crystal; case; functional; result
gaseous Mo(EtCp)H2; name: (ethylcyclopentadienyl)dihydridomolybdenum; ωB97M-V without VV10//ωB97X-D3(BJ); μ 3.65 D
gaseous Ir(EtCp); -; ωB97X-D3(BJ); dipole moment μ 0.47 D